Computed values

AFQMC predicts that tI16-B<sub>2</sub>CO has a cohesive energy of 6.571 eV/atom.

PET-OMAD-S (machine-learned potential) gives Sc6Sn2N (Fm-3m) a bulk modulus of 82 GPa.

PBEsol gives Cd<sub>5</sub>Au (P-62m, No. 189) (on the lattice of AuAg5) a resistivity times mean free path, ρλ (along c) of 9.084 10⁻¹⁶ Ω m².

HSE06 gives ZrSc<sub>2</sub>MgN<sub>4</sub> (I-42m, No. 121) (remark: without LO-TO splitting) a highest zone-center phonon of 708 cm-1.

PBEsol predicts that ZrGeSiN4 (Imma) has a volume of 10.7 Å³/atom.

LDA gives Al<sub>2</sub>SiGeTe<sub>6</sub> (Cm, No. 8) a hole mass (harmonic mean over directions) of 0.338 m_e, a shear modulus (Hill average) of 17.12 GPa, a Young's modulus (Hill average) of 43.18 GPa, a highest zone-centre vibration of the computed cell of 402.4 cm⁻¹ and a Poisson's ratio (Hill average) of 0.261.

PBEsol gives Ag2CdThTe4 (P2/m) a bulk modulus of 53 GPa.

GFN1-xTB (tight binding) predicts that beta-W (+1.5% biaxial strain in the (001) plane, other dimensions held) (remark: without LO-TO splitting) has a highest zone-center phonon of 370 cm-1.